DFT results

According to r2SCAN+rVV10 on rescaled rev-vdW-DF2 geometries, subsurface interstitial S under the Sc-terminated ScSi(010) surface (axes c < a < b, 1.7 S atoms/nm², most stable site up to 2.15 Å deep) (remark: the same calculation in rev-vdW-DF2 missed its lab check on pure metals; run without spin, though it may be magnetic; metastable, as a structure with a displaced host atom lies over 1 eV lower) has an absorption energy E$_{abs}$ (S from gaseous H$_2$S minus H$_2$, negative values exothermic) of 1.79 eV and an energy relative to adsorbed S of 4.08 eV.
According to r2SCAN molecular dynamics, a struck Te lattice atom in antimony telluride (Sb$_2$Te$_3$) (tetradymite-type host, struck atom bonded to 3 Sb, 140-atom supercell, 0 K, lattice from r2SCAN+rVV10, kick about 3° from [10-10], 64° from a neighbour bond, straight-line path 1.8 Å from the Sb atom 4.9 Å ahead) has a peak kinetic energy of any non-PKA atom (6.91 eV recoil) of 0.7 eV, a peak kinetic energy of any non-PKA atom (7.57 eV recoil) of 0.9 eV and a peak kinetic energy of any non-PKA atom (8.29 eV recoil) of 1.0 eV.
At the r2SCAN+rVV10 level, the etch step O3(g) → O (on 1 Ti) + O2 (on 2 Ti) (O3 breaking its O-O bond) on TiN(100) at zero adsorbate coverage (1.16 nm^2 surface supercell) (remark: not checked against measurements) shows an activation energy from the adsorbed state of 0.06 eV, a relative energy of the transition state, with the separated reactants as zero of -4.91 eV and an activation energy of the reverse reaction of 3.11 eV.
According to r2SCAN meta-GGA, Ta at the Σ7 (321) symmetric tilt boundary with a [-111] tilt axis in fcc rhodium (1.23 solutes per nm² of boundary) (remark: this method missed its lab check) has an energy change on moving the solute from its most stable bulk Rh site to the most stable segregation site (negative if bound) of -0.06 eV.
At the r2SCAN meta-GGA level, an O atom (bonded to 3 Ga; 2.69 Å from the defect) at an O vacancy (charge +2; the missing O was bonded to 3 Ga; nearest metals Ga at 2.0 Å, Ga at 2.1 Å, Ga at 2.7 Å, Ga at 2.9 Å and Ga at 3.3 Å) in amorphous Ga-Zn-O with Ga:Zn = 5:1 (remark: such values missed their lab check; a learned potential made the glass; includes a lasting rearrangement of the glass) shows a ¹⁷O C_Q of 5.91 MHz and a quadrupole asymmetry parameter η of 0.07.
According to DFT (PBEsol), the band of the scissor of CH2 bonded to C and O (2 modes per cell) at the reacting site after the step O-HfCl3* + glycol → O-HfCl2(OCH2CH2OH)* + HCl (earlier: HfCl4 binds at O-H and loses Cl as HCl) on α-cristobalite SiO$_2$(101) with a single-silanol density of 4.9 nm⁻² (supercell cross-section 1.6 nm²) (remark: not checked against measurements; another conformer than in r2SCAN+rVV10; the product may have lower forms) has a surface-normal component of the infrared intensity per cell of 9.0 km/mol.
According to RPBE//r2SCAN+rVV10, the reaction H2O(g) → O(surface) + H2(g) on Pd(111) + 15.3 O/nm² (adsorbed on the bare surface) (0.79 nm^2 surface supercell) (remark: r2SCAN+rVV10 missed its lab check; a rebuilt layer, which a real surface needn't reach; its electronic state is in doubt; r2SCAN+rVV10's magnetism here may be an artefact) has a coverage-averaged reaction energy, 0 → this coverage of 2.05 eV.
At the ωB97M-V/C-PCM//B3LYP-D4 level, the breaking of the silicon–nitrogen bond of Si(CH$_2$SiH$_3$)(OH)$_2$-NHSiH$_3$, a cluster mimicking SiCN, by the F⁻ anion with the NH$_4$⁺ cation in water (3 extra explicit H2O, [preassociated etchant] = 1 M, associative mechanism) (remark: this method missed its lab check; ωB97M-V's Si-N barriers are far below those from measured etch rates) shows an activation free energy at 25 °C (largest rise from the reactants or any earlier minimum) of 55.6 kJ mol⁻¹ and a decadic logarithm of the Eyring–Polanyi rate per bond in s⁻¹ at 25 °C with the pre-formed etchant complex at 1 mol dm⁻³ of 3.0.
According to HSE06 ΔSCF on r2SCAN+rVV10 geometries, a Cl atom (bonded to Ti; one of 3 alike) of intact adsorbed TiCl4 on surface-fluorinated (-111)-oriented monoclinic HfO$_2$ (fluorine areal density 18.3 nm⁻²) (surface coverage 0.76 nm⁻²) (remark: its lab check passed, but had no case like this; the surface is metastable, as it has a lower form; partly dissociated, with a bond stretched by over 18%; a bond of the surface opens) has a Cl 2p3/2 binding energy (referenced to the vacuum level of the adsorbate-free surface, calibrated to one measured line) of 205.02 eV.
At the ωB97M-V/C-PCM//B3LYP-D4 level, Si(OSiH$_3$)(OH)$_2$–OSiH$_3$ + H$_3$O⁺(aq) (Si–O acid hydrolysis, SiO$_2$ cluster model) (6 additional explicit water molecules, 1 M etchant, associative mechanism) (remark: this method missed its lab check; in ωB97M-V/SMD it lies below a neighboring minimum, so is no barrier from that side; probably too high, as the hydronium must stay beside the bond) shows a ΔG of TS1 for Si-O bond formation at 25 °C with respect to the separate reactants of 80.1 kJ mol⁻¹ and a ΔG‡ for Si-O cleavage with H transfer via TS3 measured from the separated reactants at 25 °C of 81.9 kJ mol⁻¹.
At the r2SCAN on HSE06 geometries level, the $\mathrm{O_{C}}$–$\mathrm{Be_{C}}$ complex in carbon (C) [Fd-3m] (charge +1, spin 1/2, about Cs symmetry, nucleus: C with 4 C at 1.53 to 1.56 Å, 2.42 Å from the atom with the most spin, mean of 2 alike) shows a net spin within the atom's Voronoi cell of 0.033 electrons.
At the LAK on r2SCAN geometries level, an O atom (bonded to 3 In and 1 Ga; 3.42 Å from the defect) at an O vacancy (charge +2; the missing O was bonded to 2 In and 1 Zn; nearest metals Zn at 2.4 Å, Zn at 2.6 Å, In at 2.7 Å, In at 3.0 Å and In at 3.1 Å) in a-In–Ga–Zn–O with cation ratio In:Ga:Zn = 2:1:3 (remark: such values missed their lab check; a learned potential made the glass) shows a ¹⁷O C_Q of -3.48 MHz.
According to r2SCAN meta-GGA, a Zn atom (bonded to 4 O; 2.39 Å from the defect) (the lower in coupling of 2 such) at interstitial H (charge -1; as a hydroxyl; nearest metals Zn at 2.4 Å, Zn at 2.4 Å, Zn at 2.5 Å, In at 2.5 Å and In at 3.1 Å) in amorphous In-Zn-O with In:Zn = 5:1 (remark: such values missed their lab check; a learned potential made the glass; metals trap two of the electrons, and in HSE06 such forms are almost never as stable as charge +1; includes a lasting rearrangement of the glass) has a nuclear quadrupole coupling constant C_Q of ⁶⁷Zn of -18.1 MHz and a quadrupole asymmetry parameter η of 0.48.
At the r2SCAN meta-GGA level, an In atom (neighbours O at 2.11, 2.22, 2.27 and 2.42 Å; nearest metal Zn at 3.22 Å; 2.07 Å from the defect) with the most spin in its sphere at an O vacancy holding one H (charge 0; as H on metal; the missing O was bonded to 1 In, 1 Ga and 1 Zn; nearest metals Ga at 1.9 Å, Zn at 2.0 Å, In at 2.1 Å, In at 3.2 Å and In at 3.2 Å) in amorphous In-Ga-Zn oxide (In:Ga:Zn = 2:3:1) (remark: a learned potential made the glass; it may ionize in a larger cell; this form is never the stable one in HSE06) shows an integrated s spin density within the atom's PAW sphere of 0.234 electrons, a p-orbital spin population in the atom's PAW sphere of 0.070 electrons and an on-site d spin population (PAW sphere) of -0.002 electrons.
According to ωB97X-D3(BJ), gaseous PtCp2 (name: bis(cyclopentadienyl)platinum) has a Hirshfeld charge of the platinum atom of 0.28 e and a net Hirshfeld charge per cyclopentadienyl (Cp) ligand of -0.14 e.
At the r2SCAN meta-GGA level, the $\mathrm{N_{O}}$–$\mathrm{Al_{Si}}$ complex in zircon-type hafnium silicate (charge +3, C1 symmetry, atom: the defect's N, with 1 O as neighbours) shows an Einstein wavenumber ν̃_E in the stiffest direction with the remaining atoms held fixed of 1328 cm^-1, a middle principal Einstein frequency of the atom with the rest of the lattice held fixed of 271 cm^-1 and a single-atom vibrational frequency in the softest direction with all other atoms frozen of 210 cm^-1.
At the DFT (PBEsol) level, a random distribution of Ru on the Ir sublattice of iridium (Ir) [Fm-3m] (defect-to-lattice-site ratio 12.0:100) shows a g(E$_F$), electronic density of states per atom at the Fermi level of 0.89 states/(eV atom).
According to PW6B95-D3(BJ)//ωB97X-D3(BJ), the reactant complex of the gas-phase protolysis Cu(P(CH3)3)(acac) + CH3OH → Cu(P(CH3)3)(CH3O) + Hacac (singlet; Hacac: acetylacetone (enol), acac: acetylacetonate) (remark: not checked against measurements) has an enthalpy change from the free reactants at 298 K of -42.9 kJ mol⁻¹.
At the HISS level, Mg on Hf's site next to interstitial H in HfZrO4 [Pc] (net spin 1 μB at charge -2 and 0 μB at charge -3) (remark: one charge is never the lowest (negative U); the pair isn't bound at some charges; one vibration describes it poorly; the host also self-traps holes; such barriers missed their lab check, and real ones can be far lower) shows a classical barrier for hole capture at charge state -3 (configuration-coordinate diagram) of 0.66 eV.
According to rev-vdW-DF2//r2SCAN+rVV10, Ge(111) bearing one H per top Ge atom, following adsorption of 0.8 HF per nm² (1.25 nm^2 surface supercell) (remark: a rebuilt layer, which a real surface needn't reach; r2SCAN+rVV10 missed its lab check on level shifts) has a vacuum-level shift ΔE$_{vac}$ from the unmodified surface, with the slab-interior potential as reference of 0.48 eV.
At the ωB97X-D3(BJ) level, the product complex of the gas-phase protolysis Mo(N(CH$_3$)$_2$)4 + HI → Mo(N(CH$_3$)$_2$)3I + HN(CH$_3$)$_2$ (S = 0) shows an entropy difference ΔS vs. free reactants (298 K, 1 bar) of -149.7 J/(mol K) and a q$_{Hirshfeld}$ (first reactant fragment) of 0.19 e.
At the ωB97M-V/SMD//B3LYP-D4 with no outer waters level, aqueous [Fe(C2H3O2)2(H2O)4] (octahedral, quintet, ligand bound by 2 carboxyl O; ligand, in any protonation state: acetate) shows a HOMO eigenvalue of -8.251 eV, an energy of the lowest unoccupied molecular orbital (which may be diffuse) of 0.621 eV, a solvation free energy (continuum model) of -140.5 kJ mol⁻¹ and a dipole moment μ of 9.31 D.
According to optB88-vdW//rev-vdW-DF2, WCl$_6$* dissociation into WCl$_5$* and Cl* on the Si-terminated (112) surface of tetragonal WSi$_2$ with 4.8 preadsorbed I atoms per nm² (cell cross-section 1.24 nm^2) (remark: the same calculation in rev-vdW-DF2 missed its lab check on clean surfaces' barriers; the layer rearranges into a higher form than its reference, and a lower one may exist; the saddle has no imaginary mode on a rigid slab) has a forward activation barrier from the adsorbed reactant of 0.25 eV.
At the RPBE level, the F-decorated Σ17 [001](530) symmetric tilt GB of bcc-W (1.14 solutes per nm² of boundary) (remark: the same calculation in r2SCAN missed its lab check) shows an energy change on moving the solute from its most stable bulk W site to the most stable segregation site (negative if bound) of -2.79 eV.
At the rev-vdW-DF2 level, dissociation of adsorbed SiH$_2$Cl$_2$ into SiH$_2$Cl* and Cl* on Si-terminated NbSi$_2$(10-12) bearing 3.9 N(CH$_3$)$_2$ per nm² (cell cross-section 1.53 nm^2) (remark: this method missed its lab check on clean surfaces' barriers; the barrier may be far too high, as the path may not begin at the reactant's lowest pose; the layer rearranges into a higher form than its reference, and a lower one may exist; getting through the layer probably has a higher barrier; the saddle is mainly another motion than the bond's breaking; further bonds break past the saddle) shows an E$_{TS}$ relative to the gas-phase reactant of 0.10 eV.
At the rev-vdW-DF2 level, the reaction Al(N(CH3)2)2(hfac)* → Al(N(CH3)2)2* + hfac* on Al/Cu-terminated η2-CuAl(001) (axes b < c < a) (hfac: hexafluoroacetylacetonate) (remark: this method missed its lab check; the barrier may be too low, as DFT didn't follow the whole path) shows a forward activation barrier from the adsorbed reactant of 0.82 eV and an E$_{TS}$ relative to the gas-phase reactant of -2.96 eV.
At the DD-PBE0 on HSE06 geometries level, the $\mathrm{Sr_{La}}$–$\mathrm{Si_{La}}$ complex in hexagonal lanthanum oxide [P-3m1] (charge +1, spin 1/2, about C1 symmetry, nucleus: La with 7 O at 2.33 to 2.69 Å, 2.61 Å from the atom with the most spin) (remark: a lower, rearranged state exists) shows a net spin within the atom's Voronoi cell of 0.014 electrons.
According to HSE06 on r2SCAN geometries, Cl-doped cubic SrTiO$_3$ (Pm-3m) with 2.08% of the O sites substituted (1.0×10²¹ cm⁻³) (neutral dopants on a regular lattice, r2SCAN cell of the dopant-free crystal, SOC off) (remark: not checked against measurements; forms that distort the whole host were lower) has a n/N$_D$ of 1.
According to r2SCAN meta-GGA, a Ga atom (bonded to 4 O; 2.29 Å from the defect) at interstitial H (charge -1; as H on metal; nearest metals Ga at 1.6 Å, Ga at 2.3 Å, Ga at 2.4 Å, Ga at 2.9 Å and In at 3.2 Å) in amorphous In-Ga-O with In:Ga = 1:5 (remark: not checked against measurements; a learned potential made the glass; usually not the lowest form at this charge; without the cell's charged background, about 0.2 eV higher per unit of positive charge; with the core hole its sign may differ) has a Ga 1s XPS binding energy shift (initial-state approximation) referenced to the mean of all Ga sites in the defect-free film of 0.21 eV and a Ga 1s binding energy shift in the initial-state approximation, relative to the same atom without the defect of 0.36 eV.
According to r2SCAN meta-GGA, interfacial Pt in the Cu(111)/Ta-TaN(0001) coincidence interface (Ta-terminated TaN, WC structure type) (most compressed Cu site substituted (one solute per 0.66 nm²), 4:3 commensurate cells, misorientation 30°, TaN strains -0.6% and -0.6%) (remark: not checked against measurements; an idealized interface, with no sites tried inside the TaN) has an impurity segregation energy with respect to the substitutional position in bulk Cu (negative = attractive) of 0.00 eV.
According to HSE06 on r2SCAN geometries, an O atom (bonded to 2 Ga and 1 Zn; 2.91 Å from the defect) at an O vacancy (charge 0; the missing O was bonded to 2 Ga and 1 Zn; nearest metals Zn at 1.5 Å, Ga at 1.6 Å, Ga at 2.5 Å, Zn at 3.0 Å and Ga at 3.3 Å) in amorphous Ga-Zn-O with Ga:Zn = 1:1 (remark: such values missed their lab check; a learned potential made the glass) has a ¹⁷O C_Q of 4.65 MHz.
At the PBEsol on r2SCAN geometries level, Bi diffusion via vacancies in niobium nitride (NbN) [P-6m2] (on the Nb sublattice, in a pair with one Nb vacancy) (remark: not checked against measurements) shows a solute–vacancy binding energy (positive = attractive) of 0.63 eV.